Computed values

## Cd₃Zn₂S₃Se₂ in R3m, (11-20) surface plane, 4.1-Å-thick slab
DFT (PBEsol) results
mean nearest-neighbour (NN) spacing: 2.356 Å
extent of the slab's atomic coordinates along the surface normal: 2.463 Å
shortest interatomic distance: 2.257 Å

## HfZr₂MoB₈ in Pmmm, neutral boron monovacancy (site 1 of 2), relative to the pure elements, supercell of 24 atoms
DFT (PBEsol) results
formation enthalpy: 1.91 eV

## zinc-blende SnGe
DFT (LDA) results
remark: doubtful
density of states N(E) averaged over approximately E_F ± 0.2 eV: 0.020 states/eV per atom

## SnSiO4 in Cmmm, (010) surface, 16.1 Å film
MACE-MPA-0+D3(BJ) (machine-learned potential) results
surface energy: 1.52 J/m2

## InAlO3 in C2/m, (001) surface, 17.6 Å film
DFT (PBE) results
ionization energy: 6.30 eV

## Bi₂Sb₄Se₆Te₃ in C2/m, 2D form, 2-layer-thick film
PBE+D3(BJ) results
electron band mass: 0.10 m_0

## CdPbSTe in R3m, (11-20) surface plane, 4.2-Å-thick slab
HSE06@PBE results
theoretical energy gap: 2.38 eV

## CaCuAlSb₂ in P3m1
MACE-MPA-0 (machine-learned potential) results
polycrystalline shear modulus in the Voigt-Reuss-Hill approximation: 18.62 GPa
E_VRH: 49.07 GPa
elastic constant C11: 92.02 GPa
elastic constant C12: 38.87 GPa
elastic constant C13: 26.60 GPa
elastic constant C33: 54.07 GPa